We ran HSE06 on r²SCAN+rVV10 geometries on Ba4Sn3O10 (Ruddlesden-Popper) (fully relaxed) (remark: not checked against measurements) and found that its energy relative to 3 perovskite BaSnO3 + 1 rock-salt BaO is -467.8 meV per formula unit.